Simulation summary

At the hybrid DFT (HSE06) level, Pd on Zr's site in monoclinic ZrO2 (P21/c) (charge -1, spin 1/2, about C1 symmetry, nucleus: Zr with 7 O at 2.00 to 2.32 Å, 3.94 Å from the atom with the most spin) (remark: hardly checked against measurements for such a metal; the isotropic part is numerically unsure by about 3 MHz; the isotropic part lacks core polarization) shows a ⁹¹Zr hyperfine interaction tensor eigenvalue closest to zero of -4.15 MHz, a zirconium-91 principal hyperfine coupling (intermediate in magnitude) of -4.97 MHz and a zirconium-91 principal hyperfine coupling (largest in magnitude) of -8.57 MHz.